Σ7 (321)[-111] symmetric tilt grain boundary in fcc Al, pulled along its normal at 0 K with the lateral lattice held, 52-site bicrystal 4.9 Å across at its narrowest with boundaries 14 Å apart, 450 eV cutoff, strain counted from the clean bicrystal's length, tension positive | r²SCAN (remark: not fully relaxed) | σn at ε = 17.25% 6.2 GPa | σn at ε = 18% 6.5 GPa
low-density a-InGaZnO₄ model with ρ = 5.24 g·cm⁻³, In atom (bonded to 6 O; 3.26 Å from the defect) at an O vacancy (charge +2; the missing O was bonded to 2 Ga and 1 Zn; nearest metals Zn at 2.3 Å, Ga at 2.5 Å, Ga at 2.7 Å, In at 3.3 Å and Ga at 3.8 Å) | LAK on r2SCAN geometries (remark: such values missed their lab check, which had only other elements; a learned potential made the glass; includes a lasting rearrangement of the glass) | ¹¹⁵In C_Q -320 MHz
HfO₂ glass, reaction Hf-O + H2 → Hf-H + H-O of one molecule with one Hf-O bond, at one 2.17 Å bond picked as typical, with the attacked Hf bonded to 7 O, and the leaving O to 4 Hf at angles of 101°, 106° and 130° to the bond, in the product | r2SCAN+rVV10 (remark: a learned potential made the glass; other bonds change too; the attacked bond doesn't fully break) | distance between the attacked Hf and the leaving O 2.13 Å | Hf–H distance (attacked atom to the molecule's attacking atom) 1.92 Å | distance between the molecule's attacking and transferred hydrogen atoms 2.27 Å | leaving O–transferred H separation 0.98 Å
IrO₂(110) at zero adsorbate coverage, etch step XeF2(g) → F (on 1 Ir) + XeF (near the surface, with no covalent bond to it) (XeF2 breaking its Xe-F bond), 1.20 nm² cell | rev-vdW-DF2//r2SCAN+rVV10 (remark: not checked against measurements; its electronic state is in doubt) | energy of the product relative to the separated reactants -2.61 eV
gaseous RhCl(PF3), name: chloro(trifluorophosphine)rhodium | PBE0-D3(BJ)//ωB97X-D3(BJ) (remark: not checked against measurements; a ground state's spin is unsure) | IP_vert 9.61 eV | adiabatic ionisation potential (AIP) 8.70 eV | EA_v 2.56 eV | electron affinity (adiabatic) 2.92 eV
In–N bond cleavage in [In(OH)₃–NH₂]⁻ (a cluster model of InN in alkaline solution) by aqueous OH⁻, 3 further explicit waters, etchant at 1 mol/L, hydrolysis | ωB97M-V/C-PCM//B3LYP-D4 (remark: this method missed its lab check; continuum solvation is poor at so high a charge; includes the metal's uptake of water; the metal may hold too few waters) | Gibbs free energy of association of the separated reactants into the reactant complex at 25 °C -23.4 kJ mol⁻¹ | Gibbs free energy of activation for In–N bond cleavage at 25 °C relative to the separated reactants -6.4 kJ mol⁻¹ | Gibbs free energy change from the separated reactants to the product complex at 25 °C -19.7 kJ mol⁻¹
wurtzite AlN co-doped with Mg (6.25% of cation sites) and W (2.08% of cation sites), stress-free, one quasi-random Al44Mg3WN48 cell | r2SCAN+rVV10 | average Born effective charge of N perpendicular to the c axis -2.52 e | average Born effective charge of N along the c axis -2.70 e
slab model of the tetragonal Hf₀.₅Zr₀.₅O₂ (001) surface (P42/nmc, free-standing, 2 cation layers), indexed on a 3.6 × 3.6 × 5.2 Å cell, Hf and Zr in alternate planes, with 2 × (O replaced by 2 F) on each face per 26 Å² cell | r2SCAN+rVV10 (remark: not checked against measurements) | relative energy of the parent bulk polymorph, referenced to bulk monoclinic P21/c 94.5 meV per cation
the gas-phase oxidative addition Ru(dmbd)(CO)2 + CH4 → RuH(dmbd)(CH3)(CO)2, dmbd: 2,3-dimethylbutadiene | r2SCAN-D4//ωB97X-D3(BJ) (remark: the same calculation in ωB97M-V missed its lab check on activation energies) | TS enthalpy at 298 K relative to separated reactants (singlet pathway, step 1 of 2) 36.2 kJ mol⁻¹
vacuum-separated ZrO₂ (100) slab containing 6 cation planes and constructed from the non-centrosymmetric orthorhombic structure (space group Pca2_1), polar axis c, with 2 H2O taken up on each face per 26 Å² cell | one-shot HSE06 on r2SCAN+rVV10 orbitals and geometries (remark: not checked against measurements; sensitive to the arrangement of H; the k-mesh can miss a band edge) | ionisation energy (mean of both faces) 7.16 eV | average electron affinity (EA) of the top and bottom surfaces 1.38 eV | theoretical bandgap energy (counting any surface states) 5.78 eV
Zr–N bond breaking by acid (H₃O⁺) hydrolysis at an oxidized zirconium nitride surface in water (cluster model: Zr(OH)₃-NHZr(OH)₃), 3 further explicit waters, etchant at 1 mol/L, hydrolysis | ωB97M-V/SMD//B3LYP-D4 (remark: this method missed its lab check; includes the metal's uptake of water; the metal may hold too few waters; forms with a further bridge, which can be much lower, were left out) | ΔEel(separated reactants → reactant complex) -241.5 kJ mol⁻¹ | ΔEel(separated reactants → product complex) -259.3 kJ mol⁻¹
the gas-phase reaction Hf(OiPr)4 → Hf(OH)(OiPr)3 + propene | PBE0-D3(BJ) (remark: not checked against measurements) | reaction enthalpy at 298 K 76.8 kJ mol⁻¹ | entropy of reaction at 298 K and 1 bar 193 J/(mol K)
ionizing collision of an electron with a free SiF₃O molecule producing SiF₃ + O⁺ + 2e | CCSD(T)//ωB97X-D3(BJ) (remark: not checked against measurements) | thermochemical reaction threshold ΔE(0 K) 18.44 eV
gaseous Ga(allyl)2, name: bis(allyl)gallium | B2GP-PLYP-D3(BJ)//ωB97X-D3(BJ) (remark: not checked against measurements) | IP_vert 6.63 eV | adiabatic ionisation potential (AIP) 5.92 eV | EA_v 1.14 eV | electron affinity (adiabatic) 1.58 eV | anion vertical electron detachment energy (VEDE) 1.84 eV
aqueous InCl₂(H₂O)-AsH₂ + H₃PO₄ reaction (In–As cleavage, InAs cluster model), 3 further explicit waters, etchant at 1 mol/L, a path on which the metal first binds the new group | ωB97M-V/C-PCM//B3LYP-D4 (remark: this method missed its lab check; the change with temperature is unreliable; the metal has fewer neighbors than in many solids, so may react far more easily than its film; the metal may hold too few waters; ωB97M-V's barriers on metals are below measured ones) | log10 of the per-bond transition state theory rate in s⁻¹ at 80 °C in 1 M etchant -0.4 | log10 of the per-bond transition state theory rate in s⁻¹ at 160 °C in 1 M etchant 0.0
cassiterite (O₂Sn), Siᵢ, with the pure elements as reservoirs | r2SCAN with HSE06 band edges (remark: a lower state may be missing; an unsure finite-size correction; not checked against measurements) | formation energy for EF in the middle of the band gap -4.02 eV | preferred defect charge q with the electron chemical potential at mid-gap 4 e